First-principles data

| compound | symmetry | case | theory | remark | result |
|---|---|---|---|---|---|
| HfZrO | P3m1 | (11-20) face, 6.5 Å thick layer | WC | - | DOS within ~0.2 eV of EF 0.744 states/eV per atom |
| Rb2K2OBr2 | I4/mmm | (001) surface, 8.6 Å film | r²SCAN+D4 | - | ionization potential 2.49 eV |
| antifluorite rubidium(I) oxide | - | (110) face, 19.0 Å thick layer | PBEsol | - | electron affinity 1.22 eV |
| La2GaAl2Si3 | Pm | - | r²SCAN | - | DOS within ~0.4 eV of EF 0.402 states/eV per atom |
| KFeMo2O8 | P-3 | - | SCAN+rVV10 | - | computed largest eigenvalue gap in the neighborhood of the Fermi level 1.859 eV; computed energy gap between occupied and unoccupied states 1.859 eV |
| Ti3Au3Zn3AlGa2 | P-1 | - | r²SCAN | - | S-wave velocity of the polycrystalline material 2.519 km s⁻¹; elastic Debye temperature θD 335.1 K |
| PtNi2Cu5 | I4/mmm | (100) face, 7.2 Å thick layer | PBEsol | - | E_vac − EF 4.98 eV |
| Ba4Ag2Ga | R-3m | neutral Ag antisite on the Ga site, 28-atom host supercell, chemical potentials taken from the elemental phases | r²SCAN+SOC | - | formation energy E_f 0.45 eV |
| MgPt3O8 | R-3m | sheet, 2 layers | HSE06+D3(BJ) | doubtful | E_vac − EF 8.11 eV |
| InGa4N2As3 | R3m | (11-20) face, 5.6 Å thick layer | HSEsol | doubtful: the cell's symmetry or starting geometry may have kept it from a lower structure | ionization potential 5.44 eV |
| CsIn3 | I-4m2 | Ge at the In position (5-fold site), Ge doping level: 11.1% | PBEsol | - | DOS within ~0.4 eV of EF 0.394 states/eV per atom |
| In4NAs3 | Amm2 | S substituting for As (site 1 of 2), 1 in 12 | HSE06 | - | DOS within ~0.4 eV of EF 0.067 states/eV per atom |
| PdNiCu | I4mm | neutral Cu-on-Ni antisite, 27-atom cell | r²SCAN | - | DOS within ~0.4 eV of EF 0.863 states/eV per atom; spin polarisation near the Fermi level -57.81 %; maximum spin magnetic moment on a single atom 0.738 μ_B |
| Fr2MgF4 | I4/mmm | (100) face, 10.5 Å thick layer | HISS | - | computed Eg 6.59 eV |
| CsHg2InTe4 | I222 | neutral Hg interstitial, 32-atom cell | optPBE-vdW | - | computed largest eigenvalue gap in the neighborhood of the Fermi level 1.469 eV; computed energy gap between occupied and unoccupied states 1.469 eV |
| VAu3 | P4/nmm | (100) face, 9.3 Å thick layer | BEEF-vdW | doubtful: it includes the strain energy of another functional's geometry | E_surf 1.04 J m⁻² |
| pentamagnesium digallide | C2/c | Cd at the Ga position, substituted fraction x = 1/8 | AM05 | doubtful: it includes the strain energy of another functional's geometry | substitutional energy 0.28 eV |
| Pa3P4 | I-43d | - | HSE06 | - | DOS within ~0.4 eV of EF 0.822 states/eV per atom |
| PtPd6Au2 | C2/m | neutral Au vacancy, 36 atoms per supercell | r²SCAN | - | DOS within ~0.4 eV of EF 1.431 states/eV per atom |
| zirconium monotelluride | - | Cl at the Te position in a sheet, substituted fraction x = 1/18 | PBEsol | doubtful | substitutional energy 0.16 eV |
| La3Rh4Ga2 | C2/m | neutral Rh vacancy (next to 3 Ga, 4 La and 3 Rh), 27-atom cell | PBEsol | - | DOS within ~0.4 eV of EF 0.654 states/eV per atom |
| MgLaNi2Si2 | P-3m1 | neutral Mg antisite on the La site, 24-atom host supercell, chemical potentials taken from the elemental phases | r²SCAN | - | formation energy E_f 2.62 eV |
| Li2BaGeO4 | I-42m | (100) surface, 13.4 Å film | rVV10 | - | ionization potential 5.92 eV |
| FeAl6 | Cmcm | Zr at the Al position (site 2 of 3), substituted fraction x = 1/24 | AM05 | - | DOS within ~0.4 eV of EF 0.370 states/eV per atom |
| ZrTi2In5 | I4/mmm | neutral In vacancy (next to 6 In, 4 Ti and 2 Zr), 32 atoms per supercell | r²SCAN | - | DOS within ~0.4 eV of EF 0.605 states/eV per atom |
| Zr3NO | R-3 | (0001) face, 15.6 Å thick layer | HISS | - | E_vac − EF 4.19 eV |
| CrS2 | R3m | sheet, 4 layers | LAK | doubtful | electron affinity 5.25 eV |
| HfNb2C3 | P-3m1 | Ti substituting for Nb, 1 in 8 | HSE06 | - | substitutional energy -0.70 eV |
| MnGeTe3 | R-3 | two-dimensional crystal, 1 layer thick | r²SCAN | - | DOS within ~0.2 eV of EF 0.506 states/eV per atom; spin polarisation near the Fermi level 99.67 %; maximum spin magnetic moment on a single atom 4.233 μ_B |
| Ti2Pt3Se10 | C2/m | two-dimensional crystal, 1 layer thick | EV93 | - | computed minimum direct band gap 0.298 eV |
| TiPtGa | P63/mmc | (11-20) face, 8.7 Å thick layer | TM | doubtful: it includes the strain energy of another functional's geometry | E_surf 2.22 J m⁻² |
| Ca4ZrPd5 | P4/mmm | (101) surface, 10.1 Å film | mBEEF | - | computed Eg 0.00 eV |